DFT results

At the r²SCAN+rVV10 level, K2VP2S7 (space group C2/m) shows an absolute value of the nuclear quadrupole coupling constant of vanadium of 6.57 MHz and a V NQR frequency ν_NQR (highest line) of 1.28 MHz.